DFT results

According to r2SCAN meta-GGA, an O vacancy defect neighboring an interstitial H atom in monoclinic HfO₂ in P2₁/c (+1 charge state, on the oxygen site with 3 hafnium neighbors between 2.04 and 2.14 Å) (remark: such values missed their lab check; the H fills the vacancy) has an O 1s binding energy shift relative to defect-free bulk in the initial-state approximation (single atom 3.6 Å from the defect centre) of 0.23 eV, an O 1s binding energy shift relative to defect-free bulk in the initial-state approximation (single atom 4.0 Å from the defect centre) of 0.36 eV and an O 1s binding energy shift relative to defect-free bulk in the initial-state approximation (single atom 4.2 Å from the defect centre) of 0.39 eV.

At the r2SCAN meta-GGA level, Ge at the Al position neighboring an O vacancy defect in α-Al₂O₃ in R3̄c (defect charge of +1) (remark: such values missed their lab check) shows an initial-state O 1s core-level binding energy shift relative to the pristine crystal, averaged over 2 atoms at 2.3 Å from the defect center (lower value of 2 inequivalent site types at that distance) of 0.54 eV, an initial-state ΔEB(O 1s) w.r.t. perfect crystal (avg. of 2 atoms at r = 2.3 Å from defect center, higher-valued of 2 site types at this r) of 0.87 eV, an O 1s binding energy shift relative to defect-free bulk in the initial-state approximation (single atom 2.6 Å from the defect centre) of 0.75 eV, an O 1s ΔBE (initial state, defective minus perfect crystal, 2-atom average at 2.8 Å from the defect center) of 0.60 eV, an O 1s binding energy shift relative to defect-free bulk in the initial-state approximation (single atom 2.9 Å from the defect centre) of 0.52 eV and an initial-state O 1s core-level binding-energy shift relative to the perfect crystal (single atom 3.1 Å from the defect center, lower value of the 2 inequivalent sites at that distance) of -0.16 eV.

According to r2SCAN meta-GGA, As on Si's site next to a vacancy of Si in α-quartz SiO2 in P3221 (charge -3) (remark: such values missed their lab check; an unsure alignment) has an O 1s binding energy shift relative to defect-free bulk in the initial-state approximation (single atom 5.5 Å from the defect centre) of -1.03 eV and an O 1s binding energy shift relative to defect-free bulk in the initial-state approximation (single atom 5.9 Å from the defect centre) of -3.29 eV.

According to r2SCAN meta-GGA, C on O's site next to interstitial H in HfZrO4 in Pc (polar orthorhombic phase, Hf and Zr in alternate (001) planes, charge +3, on the O site with 2 Zr at 2.04 to 2.16 Å and 1 Hf at 2.13 Å) (remark: such values missed their lab check) has an O 1s binding energy shift relative to defect-free bulk in the initial-state approximation (single atom 3.0 Å from the defect centre) of 0.49 eV, an O 1s binding energy shift relative to defect-free bulk in the initial-state approximation (single atom 3.1 Å from the defect centre) of 0.39 eV, an O 1s binding energy shift relative to defect-free bulk in the initial-state approximation (single atom 3.4 Å from the defect centre) of 0.43 eV, an O 1s binding energy shift relative to defect-free bulk in the initial-state approximation (single atom 3.8 Å from the defect centre) of 0.66 eV, an O 1s binding energy shift relative to defect-free bulk in the initial-state approximation (single atom 4.0 Å from the defect centre) of 0.79 eV and an O 1s binding energy shift relative to defect-free bulk in the initial-state approximation (single atom 4.9 Å from the defect centre) of 0.62 eV.